cubic yttrium oxide (Ia-3), pair made of a Zr atom occupying an Y lattice site and a missing O atom, charge 0, spin 1/2, on the Y site with 6 O at a mean 2.28 Å, about C1 symmetry, nucleus: Y with 5 O at 2.22 to 2.35 Å, 3.76 Å from the atom with the most spin | DD-PBE0 on HSE06 geometries (remark: the isotropic part lacks core polarization) | isotropic HFCC of ⁸⁹Y: -16.3 MHz | A_dip(⁸⁹Y) (A∥ = A_iso + 2A_dip): -1.71 MHz
monoclinic hafnium oxide, pair made of a Ta atom occupying a Hf lattice site and an Y atom occupying a Hf lattice site, charge +1, spin 1/2, about C1 symmetry, nucleus: Y with 7 O at 2.16 to 2.37 Å, part of the defect, 2.37 Å from the atom with the most spin | r2SCAN on HSE06 geometries (remark: the isotropic part lacks core polarization) | isotropic HFCC of ⁸⁹Y: 2.65 MHz | A_dip(⁸⁹Y) (A∥ = A_iso + 2A_dip): -0.13 MHz
aluminum nitride, pair made of an Y atom occupying an Al lattice site and a Zr atom occupying an Al lattice site, charge -1, spin 1, about Cs symmetry, nucleus: Y with 5 N at 2.18 to 2.87 Å, part of the defect, 2.89 Å from the atom with the most spin | HSE06 hybrid DFT (remark: hardly checked against measurements for such a metal; sensitive to the k-mesh; the orbital term is left out, and may be large; the isotropic part lacks core polarization) | isotropic HFCC of ⁸⁹Y: -9.09 MHz | A_dip(⁸⁹Y) (A∥ = A_iso + 2A_dip): 2.45 MHz
alpha-quartz GeO2 (P3121), F on O's site next to Y on Ge's site, charge +1, spin 1/2, about C1 symmetry, nucleus: Y with 5 O at 2.00 to 2.76 Å and 1 F at 2.19 Å, part of the defect, 2.63 Å from the atom with the most spin | HSE06 hybrid DFT (remark: the isotropic part lacks core polarization) | isotropic HFCC of ⁸⁹Y: 2.90 MHz | A_dip(⁸⁹Y) (A∥ = A_iso + 2A_dip): 0.04 MHz
HfZrO4 (Pc), Y on Zr's site, polar orthorhombic phase, Hf and Zr in alternate (001) planes, charge 0, spin 1/2, about C1 symmetry, nucleus: Y with 7 O at 2.15 to 2.38 Å, part of the defect, 2.38 Å from the atom with the most spin | PBEsol on HSE06 geometries (remark: a lower, rearranged state exists; the isotropic part lacks core polarization) | isotropic HFCC of ⁸⁹Y: 0.71 MHz | A_dip(⁸⁹Y) (A∥ = A_iso + 2A_dip): -0.53 MHz
hexagonal lanthanum oxide, pair made of an Y atom occupying a La lattice site and the O self-interstitial, charge -1, spin 1/2, about Cs symmetry, nucleus: Y with 7 O at 2.17 to 3.03 Å, part of the defect, 2.17 Å from the atom with the most spin | DD-PBE0 on HSE06 geometries (remark: this charge is never the stable one; the isotropic part lacks core polarization) | isotropic HFCC of ⁸⁹Y: 1.74 MHz | A_dip(⁸⁹Y) (A∥ = A_iso + 2A_dip): -0.88 MHz
tetragonal zirconium silicate (I41/amd), pair made of a N atom occupying an O lattice site and an Y atom occupying a Zr lattice site, charge 0, spin 1, about Cs symmetry, nucleus: Y with 7 O at 2.20 to 2.38 Å and 1 N at 2.69 Å, part of the defect, 2.69 Å from the atom with the most spin | r2SCAN on HSE06 geometries (remark: the isotropic part lacks core polarization) | isotropic HFCC of ⁸⁹Y: 1.22 MHz | A_dip(⁸⁹Y) (A∥ = A_iso + 2A_dip): -1.26 MHz